Calculations on SrRhO₃ (Imma, orthorhombic) with r²SCAN+D3(BJ)-ATM yield a net magnetic moment μ of 0.2 μB per atom.
With DFT-LDA, we obtain for BaYZn₄ (Immm, orthorhombic) a mean density of states in a window of roughly ±0.2 eV centred on EF of 0.770 states/eV per atom.
With mBEEF, we obtain for Cu6SnSb (Fm-3m) a mean density of states in a window of roughly ±0.2 eV centred on EF of 0.253 states/eV per atom.
With SCAN, we obtain for Sr₂Ir₂AlSi (P4mm, tetragonal) a mean density of states in a window of roughly ±0.2 eV centred on EF of 0.473 states/eV per atom.
With rev-vdW-DF2, we obtain for Zn₃Ge (Pm-3m, cubic) a mean atomic volume of 17 Å³/atom.
With DFT (PBEsol), we obtain for SrAuO₂ (P4/mmm, tetragonal) (remark: without LO-TO splitting) a top zone-centre optical mode of 555 1/cm.
With r²SCAN+D4, we obtain for ZnAlBS₄ (I-4, tetragonal) a mean electronic dielectric constant ε∞ of 5.151, a zero-frequency electronic refractive index (directional average) of 2.269 and an optical anisotropy Δn (ne − no) of 0.007.
With HSE06 hybrid DFT, we obtain for HfCoNiSi₃ (R3m, rhombohedral) a mean atomic volume of 14 Å³/atom.
Calculations on SnSi₃ (P-3m1, trigonal) with r2SCAN meta-GGA yield a lowest Γ-point phonon frequency excluding acoustic modes (imaginary reported as negative) of 51.14 1/cm, a κl,avg (300 K) of 54.12 W/m-K, a lattice thermal conductivity perpendicular to the c axis at room temperature of 62.85 W/m-K, a c-axis lattice thermal conductivity at room temperature of 36.68 W/m-K and a Tr(κL)/3 at room temperature with zero isotopic mass variance of 61.76 W/m-K.
Calculations on InAlN₂ (P3m1, trigonal) (at 2.5 GPa) with ωB97X yield a mean atomic volume of 13 Å³/atom.
Calculations on In₂AlBSb₄ (Amm2, orthorhombic) with DFT (PBEsol) yield a lowest Γ-point phonon frequency excluding acoustic modes (imaginary reported as negative) of 32.47 1/cm.
With rSCAN, we obtain for Mg3CuAl3Si2 (P-62m) (remark: doubtful: it includes the strain energy of another functional's geometry) a heat of formation of -0.2 eV per atom.
Calculations on MgPd₂Al (Fm-3m, cubic) with DFT-LDA yield a mean atomic volume of 14 Å³/atom.
Calculations on Cd₄Hg₃S₆Se (R3m, rhombohedral) (at 4 GPa) with r2SCAN meta-GGA yield a relative volume variation of -5.799 %.
Calculations on D019 Ti3Sn (P63/mmc) with r²SCAN+rVV10 yield a mean atomic volume of 18 Å³/atom.
Calculations on Nb₂CdC (P6₃/mmc, hexagonal) with r2SCAN meta-GGA yield a mean density of states in a window of roughly ±0.2 eV centred on EF of 0.390 states/eV per atom.
With EAM (force field), we obtain for TaCoNi (Imma, orthorhombic) a bulk modulus K of 183 GPa.
Calculations on TiNiSi₂ (P4/nmm, tetragonal) with DFT (PBEsol) yield a bulk modulus K of 148 GPa.
With PET-MAD-S 1.6 (machine-learned potential), we obtain for MgAg₂GeSe₄ (I-4, tetragonal) (-0.8% uniaxial strain along [100]) a lowest Γ-point phonon frequency excluding acoustic modes (imaginary reported as negative) of 21.82 1/cm.
Calculations on Al2Ga2SbAs3 (Pmm2) with HSE06 hybrid DFT yield a longest Sb bond length in the first coordination shell of 2.616 Å.
Calculations on ScHfIr₂ (P4/mmm, tetragonal) with DFT-LDA yield a mean atomic volume of 16 Å³/atom.
Calculations on Ti₃Pt₄ (I4/mmm, tetragonal) (-1.6% uniaxial strain along [100]) with HSE06 hybrid DFT yield a mean atomic volume of 16 Å³/atom.
With HSE06 hybrid DFT, we obtain for PdNiBi (P-62m, hexagonal) an elastic stiffness c44 of 26.07 GPa, a νH of 0.392, a longitudinal acoustic velocity (polycrystalline average) of 3.521 km s⁻¹, a polycrystalline transverse sound velocity of 1.486 km s⁻¹ and a Debye temperature derived from elastic moduli of 193.9 K.
With HSE06 hybrid DFT, we obtain for Sc₆Bi₂SbS₃ (C2/m, monoclinic) a mean density of states in a window of roughly ±0.4 eV centred on EF of 0.379 states/eV per atom.
Calculations on SrBiAgSe3 (Cmcm) with HSE06 hybrid DFT yield a me* of 0.28 mₑ.
Calculations on CrB-type tantalum monoboride (+1.5% uniaxial strain along [001], other dimensions held) with HSE06 hybrid DFT yield a calculated electronic band gap of 0.0 eV. Experiment gives unstrained TaB (Cmcm) a band gap of 0 eV (a metal, no gap).
With r2SCAN meta-GGA, we obtain for TaNb₃Mo₃Pt (Pmmm, orthorhombic) a mean interatomic distance between tantalum and its 8 nearest neighbouring atoms of 2.812 Å.
With HSE06 hybrid DFT, we obtain for Mg₂Cu₂AsP (Imma, orthorhombic) a heat of formation of -0.5 eV per atom.
Calculations on KLi₅F₆ (C2/m, monoclinic) with TASK yield a me* of 0.91 mₑ.
Calculations on LaLu4AgS8 (R3m) with PET-OMat-S (machine-learned potential) yield a G_Hill of 18.42 GPa, an E_Hill of 50.07 GPa, an elastic stiffness c11 of 83.97 GPa, an elastic stiffness c12 of 42.71 GPa, an elastic stiffness c13 of 45.11 GPa and an elastic stiffness c33 of 103.9 GPa.
Calculations on MgCdSSe (P3m1, trigonal) (at 2 GPa) with TPSSh yield a calculated electronic band gap of 2.3 eV.
With PET-OMat-S (machine-learned potential), we obtain for Cs2AgRhCl6 (Fm-3m) a mean atomic volume of 27 Å³/atom.